| crystal | space group | case | expt. | theory | remark | result |
|---|---|---|---|---|---|---|
| β-ZrNCl | - | neutral Zr self-interstitial, supercell size: 24 atoms, reference: pure elements | - | MACE-MPA-0 (machine-learned potential) | doubtful: it includes the strain energy of another functional's geometry | ΔE$_{f}$ 2.9 eV |
| ordered In$_{0.75}$Ga$_{0.25}$As | P-43m | neutral In on the As site, 32-atom simulation cell | - | GGA-PBE | doubtful: the moment doesn't fit the electron count, so bands are partly filled on this k-mesh | total spin moment per cell 0.962 Bohr magnetons; largest on-site spin moment 0.069 Bohr magnetons |
| WHfTe$_{8}$ | P422 | - | - | GGA-PBE | - | electronic density of states near the Fermi level (within about 0.2 eV) 0.278 states/eV per atom |
| TaGe$_{2}$Sb(11-20) surface | R3m | 5.5 Å slab | - | GGA-PBEsol | - | E$_{surf}$ 0.8 J m-2 |
| La$_{2}$NP | R-3m | O substitutional on N, +1% equibiaxial strain in (0001) ∥ cubic {111}, replacing 1 in every 7 | - | LDA | - | electronic density of states near the Fermi level (within about 0.4 eV) 0.148 states/eV per atom |
| C | Fd-3m | (111) surface, 4.1 Å film, hydrogen-capped | - | LAK | doubtful: it includes the strain energy of another functional's geometry | surface formation energy with respect to the bulk and H$_{2}$ molecules -1.179 J m-2 |
| SnPbSrBa$_{5}$O$_{2}$ | P4/mmm | - | - | LDA (VWN) | doubtful: it includes the strain energy of another functional's geometry | mixing energy relative to Sr$_{6}$PbSnO$_{2}$ and Ba$_{6}$PbSnO$_{2}$ in the P4/mmm structure 6.894 meV atom⁻¹ |
| InAlN2 | P3m1 | - | Al0.5In0.5N (alloy, wurtzite, P63mc): optical gap = 2.56 eV (film, sputtered on sapphire, degenerate n-type 10^20-10^21 cm-3, Burstein-Moss shifted) | GGA-PBE | - | calculated band-gap energy 1.0 eV |